Simulation summary

| Compound | Theory | Remark | Result |
|---|---|---|---|
| non-crystalline Bi₀.₅₆Nb₀.₄₄Ox | r²SCAN+rVV10 | a learned potential made the glass | density 6.645 g/cm³; Young's modulus 53.8 GPa; mean coordination of the cations 5.59; mean bond length 2.156 Å; formation energy -2.16 eV/atom |
| non-crystalline Zn₀.₆₄W₀.₂In₀.₁₆Ox | r²SCAN+rVV10 | a learned potential made the glass | density 6.137 g/cm³; Young's modulus 68.5 GPa; mean coordination of the cations 4.65; mean bond length 1.985 Å; formation energy -1.81 eV/atom |
| non-crystalline TaSiOx (Ta:Si = 86:14) | r2SCAN | a learned potential made the glass | static dielectric constant 15.8 |
| non-crystalline Hf₀.₆₆Al₀.₂₉Zr₀.₀₅Ox | r²SCAN with HSE06's shift | a learned potential made the glass | calculated Tauc gap 5.62 eV; refractive index at 633 nm 2.011 |